Calculated properties

compound; symmetry; theory; mean electronic relative permittivity; long-wavelength refractive index (mean over directions); birefringence (extraordinary less ordinary index)
CdCs₂S₂O₆; R3̄m; GGA-PBEsol; 3.193; 1.787; -0.112